| Crystal | Case | Method | Remark | ΔBE(Al 2p3/2) vs. the substrate peak [eV] |
|---|---|---|---|---|
| bare a-Al2O3 | surface Al atom (bonded to 5 O; 2.4 Å below the adsorbate-free surface's top heavy atom) beside intact adsorbed ZnEt2, at a coverage of 0.90/nm² | PBEsol ΔSCF on r2SCAN+rVV10 geometries | its lab check passed, but had no case like this; one small patch, and a learned potential made the glass; at best metastable, as a reacted form is lower; a bond of the surface opens | 0.46 |
| bare AlN(10-10) | surface Al atom (bonded to 4 N, and to W of the adsorbate; 1.1 Å below the adsorbate-free surface's top heavy atom) beside reacted W(NtBu)2(NMe2)2 (split into C10H24N3W (on Al and N) and C2H6N (on Al)), coverage 0.59 per nm² | PBEsol ΔSCF on r2SCAN+rVV10 geometries | its lab check passed, but had no case like this; other products may be lower | 0.12 |